DFT results

Formula	Space group	Theory	Remark	Result
AsCuSe	Pnma	HSE	-	theoretical E_gap 0.15 eV
Sn5Te6	C2/m	HSE	-	theoretical E_gap 0.00 eV
AsSY2	R-3m	r²SCAN	-	ΔE_f -2.07 eV per atom
NiIn24Si11S36	P1	r2SCAN+rVV10	the magnetic order is undecided	magnetic moment 0.03 μB per atom
AlCaPt(112) surface	Pnma	r²SCAN	-	surface energy σ 1.05 J/m²
BeO4Zn3	I-42m	DD-RSH-CAM with spin-orbit coupling	-	theoretical excess of the smallest direct bandgap over the fundamental bandgap at the DD-RSH-CAM level 0.00 eV
GeN4PbZn2(010) surface	Pmn21	r²SCAN	-	surface energy σ 1.05 J/m²
wolframite-type MgO4W	P2/c	NEVPT2	-	position of the ³T_2(³F) band of Ni²⁺ 0.933 eV; Ni²⁺ ³A_2 → ³T_1(F) transition energy 1.62 eV; E(³T_1(P)) of Ni²⁺ 3.26 eV
Zr3Cu4Ge2	P-62m	r²SCAN	-	magnetic moment 0.00 μB per atom
Bi2O6W(031) surface	Aea2	r²SCAN	-	surface energy σ 0.71 J/m²
Gd2MoO6	C2/c	r²SCAN	-	shear modulus G 55 GPa; Young's modulus (Y) 142 GPa
Br2CdCl2Tl2(011) surface	Ama2	r2SCAN+rVV10	-	surface energy σ 0.29 J/m²